Computed values

[PBE0-D3(BJ)//ωB97X-D3(BJ)] gas-phase dissociative ionization e⁻ + SiMe2(vinyl) → SiMe(vinyl) + CH3⁺ + 2 e⁻ (remark: not checked against measurements): thermochemical onset at 0 K = 12.77 eV